1. tetragonal SnBaF4: r²SCAN ΔEf -3.3 eV per atom
2. PbHfO3 in I4/m: r²SCAN ΔEf -2.7 eV per atom
3. Zn(OH)2 in P212121: r²SCAN ΔEf -1.3 eV per atom; vs experiment: formation enthalpy -153.66 kcal/mol (rhombic, 298 K)
4. rhombohedral Hf6CCl12 in No. 148: r2SCAN+rVV10 ΔEf -1.9 eV per atom
5. tetragonal BaAu2Ge2 (barium gold germanide) in No. 139: GGA-PBE ΔEf -0.5 eV per atom
6. CsAgCrO5 in P21/m: r2SCAN+U ΔEf -1.3 eV per atom
7. MgSnI4 in P-3m1: r2SCAN+rVV10 ΔEf -0.9 eV per atom
8. LiTl2InCl6 in Fm-3m: r2SCAN+rVV10 ΔEf -1.5 eV per atom
9. monoclinic KVO3·H2O in No. 11: r²SCAN ΔEf -1.9 eV per atom
10. InAs4O6I in P6/mmm: r2SCAN+rVV10 ΔEf -1.2 eV per atom
11. tetragonal AcNiGe2 (actinium nickel germanide) in No. 141: r²SCAN ΔEf -0.7 eV per atom
12. hexagonal ThCoSn intermetallic in No. 189: r2SCAN+rVV10 ΔEf -0.5 eV per atom
13. hexagonal Th4CuAl7 intermetallic in No. 187: r²SCAN ΔEf -0.5 eV per atom
14. rhombohedral La2RuI2 (lanthanum ruthenium iodide) in No. 166: optB86b-vdW ΔEf -0.9 eV per atom
15. tetragonal Hf3Te2 (hafnium telluride) in No. 139: r2SCAN+rVV10 ΔEf -0.7 eV per atom
16. orthorhombic Sc3Cu4Si4 (scandium copper silicide) in No. 71: r²SCAN ΔEf -0.7 eV per atom